{"compound": "C28H30O2S2", "space_group": "P-1", "method": "HSE06+D3", "calculated band gap [eV]": 1.6}
{"compound": "2H-BaNiO3", "space_group": "P63/mmc", "method": "DD-r²SCANH", "calculated band gap [eV]": 3.7}
{"compound": "rhombohedral AuScO2", "space_group": "No. 166", "method": "r²SCAN+D3(BJ)", "calculated band gap [eV]": 2.2}
{"compound": "orthorhombic Al2InAs3", "space_group": "No. 36", "system": "ε_[001] = -0.75%, uniaxial", "method": "DFT-HSE06", "calculated band gap [eV]": 2.0}
{"compound": "rhombohedral C3H12GaN", "space_group": "No. 160", "method": "DFT-PBEsol", "calculated band gap [eV]": 5.3}
{"compound": "tetragonal AlB4N5", "space_group": "No. 82", "method": "DFT-HSE06", "calculated band gap [eV]": 5.3}
{"compound": "In3AlNP3", "space_group": "P3m1", "method": "B1WC", "calculated band gap [eV]": 0.2}
{"compound": "tetragonal Y3O4At", "space_group": "No. 123", "system": "constrained to the La3O4At lattice", "method": "DFT-PBEsol", "calculated band gap [eV]": 1.7}